Computed values

gaseous BCl(NH2), name: amidochloroboron
functional: binary-encounter-Bethe (BEB) theory on G0W0 levels//ωB97X-D3(BJ)
remark: not checked against measurements
electron-impact TICS at 70 eV: 8.09 Å²
electron-impact TICS at 100 eV: 7.79 Å²
electron-impact TICS at 200 eV: 6.07 Å²
electron-impact TICS at 500 eV: 3.51 Å²
electron-impact TICS at 1000 eV: 2.12 Å²

gaseous MoEtCl3, name: trichloro(ethyl)molybdenum
functional: binary-encounter-Bethe (BEB) theory on G0W0 levels//ωB97X-D3(BJ)
remark: not checked against measurements
electron-impact TICS at 70 eV: 21.5 Å²
electron-impact TICS at 100 eV: 20.7 Å²
electron-impact TICS at 200 eV: 16.1 Å²
electron-impact TICS at 500 eV: 9.31 Å²
electron-impact TICS at 1000 eV: 5.60 Å²

gaseous Ga(O2CH)2, name: bis(formato)gallium
functional: binary-encounter-Bethe (BEB) theory on G0W0 levels//ωB97X-D3(BJ)
remark: not checked against measurements
electron-impact TICS at 70 eV: 12.7 Å²
electron-impact TICS at 100 eV: 13.0 Å²
electron-impact TICS at 200 eV: 11.3 Å²
electron-impact TICS at 500 eV: 7.25 Å²
electron-impact TICS at 1000 eV: 4.60 Å²

gaseous SiCl(NMe2)3, name: chlorotris(dimethylamino)silane
functional: binary-encounter-Bethe (BEB) theory on G0W0 levels//ωB97X-D3(BJ)
remark: not checked against measurements
electron-impact TICS at 70 eV: 32.3 Å²
electron-impact TICS at 100 eV: 31.3 Å²
electron-impact TICS at 200 eV: 24.6 Å²
electron-impact TICS at 500 eV: 14.3 Å²
electron-impact TICS at 1000 eV: 8.61 Å²

gaseous Zr(vinyl)4, name: tetravinylzirconium
functional: binary-encounter-Bethe (BEB) theory on G0W0 levels//ωB97X-D3(BJ)
remark: not checked against measurements
electron-impact TICS at 70 eV: 27.3 Å²
electron-impact TICS at 100 eV: 26.1 Å²
electron-impact TICS at 200 eV: 20.3 Å²
electron-impact TICS at 500 eV: 11.7 Å²
electron-impact TICS at 1000 eV: 7.05 Å²

gaseous SnMeI2, name: diiodo(methyl)tin
functional: binary-encounter-Bethe (BEB) theory on G0W0 levels//ωB97X-D3(BJ)
remark: not checked against measurements
electron-impact TICS at 70 eV: 18.6 Å²
electron-impact TICS at 100 eV: 16.9 Å²
electron-impact TICS at 200 eV: 12.2 Å²
electron-impact TICS at 500 eV: 6.66 Å²
electron-impact TICS at 1000 eV: 3.91 Å²

gaseous NiF(acac), name: (acetylacetonato)fluoronickel
functional: binary-encounter-Bethe (BEB) theory on G0W0 levels//ωB97X-D3(BJ)
remark: not checked against measurements
electron-impact TICS at 70 eV: 18.5 Å²
electron-impact TICS at 100 eV: 19.0 Å²
electron-impact TICS at 200 eV: 16.5 Å²
electron-impact TICS at 500 eV: 10.6 Å²
electron-impact TICS at 1000 eV: 6.67 Å²

gaseous ReOCl2, name: dichlorooxorhenium
functional: binary-encounter-Bethe (BEB) theory on G0W0 levels//ωB97X-D3(BJ)
remark: not checked against measurements
electron-impact TICS at 70 eV: 13.2 Å²
electron-impact TICS at 100 eV: 12.9 Å²
electron-impact TICS at 200 eV: 10.3 Å²
electron-impact TICS at 500 eV: 6.06 Å²
electron-impact TICS at 1000 eV: 3.68 Å²

gaseous AsMe2Ph, name: dimethyl(phenyl)arsine
functional: binary-encounter-Bethe (BEB) theory on G0W0 levels//ωB97X-D3(BJ)
remark: not checked against measurements
electron-impact TICS at 70 eV: 25.0 Å²
electron-impact TICS at 100 eV: 23.9 Å²
electron-impact TICS at 200 eV: 18.5 Å²
electron-impact TICS at 500 eV: 10.6 Å²
electron-impact TICS at 1000 eV: 6.38 Å²

gaseous GeH3(NEtMe), name: (ethylmethylamino)germane
functional: binary-encounter-Bethe (BEB) theory on G0W0 levels//ωB97X-D3(BJ)
remark: not checked against measurements
electron-impact TICS at 70 eV: 16.1 Å²
electron-impact TICS at 100 eV: 15.5 Å²
electron-impact TICS at 200 eV: 12.0 Å²
electron-impact TICS at 500 eV: 6.91 Å²
electron-impact TICS at 1000 eV: 4.15 Å²

gaseous Ge(OH)(dmap), name: (1-dimethylamino-2-propoxo)(hydroxo)germanium
functional: binary-encounter-Bethe (BEB) theory on G0W0 levels//ωB97X-D3(BJ)
remark: not checked against measurements
electron-impact TICS at 70 eV: 24.1 Å²
electron-impact TICS at 100 eV: 23.6 Å²
electron-impact TICS at 200 eV: 18.9 Å²
electron-impact TICS at 500 eV: 11.1 Å²
electron-impact TICS at 1000 eV: 6.77 Å²

gaseous AlMe2(tBu), name: (tert-butyl)dimethylaluminium
functional: binary-encounter-Bethe (BEB) theory on G0W0 levels//ωB97X-D3(BJ)
remark: not checked against measurements
electron-impact TICS at 70 eV: 22.1 Å²
electron-impact TICS at 100 eV: 21.1 Å²
electron-impact TICS at 200 eV: 16.3 Å²
electron-impact TICS at 500 eV: 9.32 Å²
electron-impact TICS at 1000 eV: 5.59 Å²

gaseous GeH(vinyl), name: hydrido(vinyl)germanium
functional: binary-encounter-Bethe (BEB) theory on G0W0 levels//ωB97X-D3(BJ)
remark: not checked against measurements
electron-impact TICS at 70 eV: 9.73 Å²
electron-impact TICS at 100 eV: 9.09 Å²
electron-impact TICS at 200 eV: 6.82 Å²
electron-impact TICS at 500 eV: 3.83 Å²
electron-impact TICS at 1000 eV: 2.28 Å²

gaseous SiH(NEt2), name: (diethylamido)hydridosilicon
functional: binary-encounter-Bethe (BEB) theory on G0W0 levels//ωB97X-D3(BJ)
remark: not checked against measurements
electron-impact TICS at 70 eV: 18.2 Å²
electron-impact TICS at 100 eV: 17.4 Å²
electron-impact TICS at 200 eV: 13.5 Å²
electron-impact TICS at 500 eV: 7.76 Å²
electron-impact TICS at 1000 eV: 4.67 Å²

gaseous FeCpCl(CO), name: carbonylchloro(cyclopentadienyl)iron
functional: binary-encounter-Bethe (BEB) theory on G0W0 levels//ωB97X-D3(BJ)
remark: not checked against measurements; a ground state's spin is unsure
electron-impact TICS at 70 eV: 21.2 Å²
electron-impact TICS at 100 eV: 21.2 Å²
electron-impact TICS at 200 eV: 17.6 Å²
electron-impact TICS at 500 eV: 10.8 Å²
electron-impact TICS at 1000 eV: 6.67 Å²

gaseous AsHBr, name: bromohydridoarsenic
functional: binary-encounter-Bethe (BEB) theory on G0W0 levels//ωB97X-D3(BJ)
remark: not checked against measurements
electron-impact TICS at 70 eV: 8.94 Å²
electron-impact TICS at 100 eV: 8.20 Å²
electron-impact TICS at 200 eV: 5.98 Å²
electron-impact TICS at 500 eV: 3.28 Å²
electron-impact TICS at 1000 eV: 1.93 Å²